DFT results

HSE06 ΔSCF on r2SCAN+rVV10 geometries gives a C atom (in CH3; bonded to 3 H, and to Si of the surface) of reacted GaMe (split into GaHO (with OH from the slab, with no bond to the surface) and CH3 (on Si)) on low-cristobalite SiO2 (101) facet terminated by single silanols at 4.9/nm² (adsorption density 0.61 nm⁻²) (remark: not checked against measurements; other products may be lower) a core-level C 1s binding-energy shift (relative to C bonded to 3 H and Ga in gaseous GaMe) of 0.53 eV.

HISS gives the fluorine-on-oxygen substitutional defect in InGaZnO4 (amorphous, low density, 4.75 g/cm³) (threefold O site in the pristine host, with Ga at 1.82 Å and In at 2.06 and 2.11 Å) (remark: a learned potential made the glass; not checked against measurements; one site in one model) an energy of the oxygen vacancy filling reaction with half a molecule of F2 (defect charge 0 unfilled and +1 filled, Fermi level at the conduction band minimum, negative if favoured) of -4.11 eV and an energy of the oxygen vacancy filling reaction with half a molecule of F2 (defect charge +2 unfilled and +1 filled, Fermi level at the conduction band minimum, negative if favoured) of -4.95 eV.